Calculated properties

SrCa₃Al₄O₁₀ [P1]
functional: rigid-ion Morse (force field)
remark: doubtful: the cell and its end members may not have kept one structure
ΔH_mix relative to Ca₂Al₂O₅ (Ima2) and Sr₂Al₂O₅ (Ima2): 4.336 meV/atom

Sr3CaAl4O10 [P1]
functional: SevenNet-0 (machine-learned potential)
remark: doubtful: the cell and its end members may not have kept one structure
ΔH_mix relative to Ca₂Al₂O₅ (Ima2) and Sr₂Al₂O₅ (Ima2): 0.561 meV/atom